When a bilayer of α-In2Se3 (fourfold side down) on α-In2Se3 (fourfold side up) sliding from AcBbA BcCaB to AcBbA CaAbC stacking (at +2% biaxial strain, sites lettered from the bottom, anions in capitals) is calculated with optB86b-vdW (remark: not checked against measurements; a layer's own planes slip at some shifts, so it may keep its form only by symmetry; sensitive to the choice of valence shells), the interlayer binding energy per unit area is 18.77 meV/Å^2 and the interlayer shear strength is 346 MPa.